Cu (space group Fm-3m, cubic), under a constant hydrostatic pressure of 4 GPa, in shear on (111) along [11-2], other stresses relaxed, stress and strain counted from the hydrostatic state by r²SCAN (remark: not checked against measurements) → ideal shear strength τ_max (first peak of true stress vs. strain) 2.50 GPa, engineering shear strain γ at the ideal shear strength 14 %
B2Zr (space group P6/mmm, hexagonal), AlB2-type structure, in shear on (11-22) along [11-2-3], other stresses relaxed by r²SCAN (remark: this method missed its lab check; in r2SCAN an instability sets in before the peak) → ideal shear strength τ_max (first peak of true stress vs. strain) 46.5 GPa, ideal-strength-to-shear-modulus ratio 0.248